Q: What does r2SCAN+rVV10 give for (111)-oriented polar orthorhombic ZrO2 (space group Pca2_1) between short-circuited (0001)-oriented ruthenium electrodes (6 cation planes thick, hcp Ru strained to fit the film, abrupt single-domain model, polarization counted from cubic fluorite, polarized from bottom to top, with one O vacancy just under cation plane 6 from the bottom (by its place in the cubic fluorite), on a site that is threefold in the bulk, one per 46 Å², neutral cell) (remark: not checked against measurements)?
A: The distance from the emptied site to the nearest Zr (after relaxation) is 2.13 Å and the distance from the emptied site to the nearest O (after relaxation) is 2.24 Å.